Computed values

| Compound | Space group | Case | Method | Remark | Result |
|---|---|---|---|---|---|
| Al6P5As | C222 | - | DFT (PBEsol) | - | K0 84 GPa |
| CaCu3B | P4mm | - | r²SCAN+rVV10 | - | average volume per atom 13.7 A^3/atom |
| SrCu3O4 | Cmmm | - | DFT (PBEsol) | - | magnetization M 0.04 μB/atom |
| CdInAlSe4 | I-4 | - | RS-DDH | - | calculated smallest valence-to-conduction band gap at the same k-point 2.508 eV |
| Mg2YSi2 | I4/mmm | - | TPSS | doubtful: it includes the strain energy of another functional's geometry | E_f -0.40 eV per atom |
| PtGeS | P213 | - | optB88-vdW | - | E_f -0.69 eV per atom |
| Zn5Se4Te | I-4m2 | -1% biaxial strain in the (100) plane | PET-OMAD-S+D3(BJ) (machine-learned potential) | without LO-TO splitting | highest optical phonon frequency at Γ 243 cm⁻¹ |
| SrCaMg4Si2Sn2 | Amm2 | - | r²SCAN+D3(BJ) | - | average DOS within approximately ±0.2 eV of the Fermi level 0.282 states/eV per atom |